First-principles data

AgO₈W₂Y (space group P1̄) | r²SCAN shifted to the HSE06 gap | onset of direct absorption at 1 per μm: 3.37 eV | calculated onset above band gap: 0.37 eV | onset of direct absorption at 10 per μm: 3.86 eV | direct absorption at 589 nm: 0.00 per μm | efficiency of an ideal solar cell 0.5 μm thick by direct absorption: 1.6 %
CeRbSe₃Zn (space group Cmcm) | r²SCAN+rVV10 shifted to the HSE06 gap | onset of direct absorption at 1 per μm: 3.18 eV | calculated onset above band gap: 0.14 eV | onset of direct absorption at 10 per μm: 5.01 eV | direct absorption at 589 nm: 0.00 per μm | efficiency of an ideal solar cell 0.5 μm thick by direct absorption: 1.8 %
CaNa₄Se₆Si₂ (space group C2) | r²SCAN shifted to the HSE06 gap | onset of direct absorption at 1 per μm: 3.72 eV | calculated onset above band gap: 0.03 eV | onset of direct absorption at 10 per μm: 4.10 eV | direct absorption at 589 nm: 0.00 per μm | efficiency of an ideal solar cell 0.5 μm thick by direct absorption: 0.5 %
Ag₃Cl₆La (space group R3̄) | r²SCAN+rVV10 shifted to the HSE06 gap | onset of direct absorption at 1 per μm: 4.83 eV | calculated onset above band gap: 0.29 eV | onset of direct absorption at 10 per μm: 5.03 eV | direct absorption at 589 nm: 0.00 per μm | efficiency of an ideal solar cell 0.5 μm thick by direct absorption: 0.0 %
monobasic potassium phosphate (KH₂PO₄) (space group I4̄2d) | r²SCAN shifted to the HSE06 gap | onset of direct absorption at 1 per μm: 8.41 eV | calculated onset above band gap: 0.81 eV | onset of direct absorption at 10 per μm: 9.17 eV | direct absorption at 589 nm: 0.00 per μm | efficiency of an ideal solar cell 0.5 μm thick by direct absorption: 0.0 %
CaHf15O31 (space group P1) | r²SCAN shifted to the HSE06 gap | onset of direct absorption at 1 per μm: 5.19 eV | calculated onset above band gap: 0.19 eV | onset of direct absorption at 10 per μm: 6.47 eV | direct absorption at 589 nm: 0.00 per μm | efficiency of an ideal solar cell 0.5 μm thick by direct absorption: 0.0 %
MgGeF4 (space group C2) | r²SCAN+rVV10 shifted to the HSE06 gap | onset of direct absorption at 1 per μm: 5.67 eV | calculated onset above band gap: 0.00 eV | onset of direct absorption at 10 per μm: 5.73 eV | direct absorption at 589 nm: 0.00 per μm | efficiency of an ideal solar cell 0.5 μm thick by direct absorption: 0.0 %
Br₂Ca₂HgO₂ (space group C2/m) | r²SCAN shifted to the HSE06 gap | onset of direct absorption at 1 per μm: 4.69 eV | calculated onset above band gap: 0.47 eV | onset of direct absorption at 10 per μm: 5.12 eV | direct absorption at 589 nm: 0.00 per μm | efficiency of an ideal solar cell 0.5 μm thick by direct absorption: 0.0 %
Ba₂HfSe₄ (space group P2₁/m) | r²SCAN+rVV10 shifted to the HSE06 gap | onset of direct absorption at 1 per μm: 3.29 eV | calculated onset above band gap: 0.39 eV | onset of direct absorption at 10 per μm: 3.69 eV | direct absorption at 589 nm: 0.00 per μm | efficiency of an ideal solar cell 0.5 μm thick by direct absorption: 3.2 %
BeErF₆Rb (space group P2₁/m) | r²SCAN shifted to the HSE06 gap (remark: 4f levels left out) | onset of direct absorption at 1 per μm: 10.09 eV | calculated onset above band gap: 0.20 eV | onset of direct absorption at 10 per μm: 10.88 eV | direct absorption at 589 nm: 0.00 per μm | efficiency of an ideal solar cell 0.5 μm thick by direct absorption: 0.0 %
C₁₀H₆O₄ (space group Fdd2) | r²SCAN+rVV10 shifted to the HSE06 gap | onset of direct absorption at 1 per μm: 3.28 eV | calculated onset above band gap: 0.40 eV | onset of direct absorption at 10 per μm: 3.49 eV | direct absorption at 589 nm: 0.00 per μm | efficiency of an ideal solar cell 0.5 μm thick by direct absorption: 2.0 %
LiCa3SbO6 (space group R-3c) | r²SCAN shifted to the HSE06 gap | onset of direct absorption at 1 per μm: 5.94 eV | calculated onset above band gap: 0.47 eV | onset of direct absorption at 10 per μm: 6.58 eV | direct absorption at 589 nm: 0.00 per μm | efficiency of an ideal solar cell 0.5 μm thick by direct absorption: 0.0 %